DFT results

1. ScGaAlN3 in Imm2: DFT-LDA electron effective mass 0.48 m_e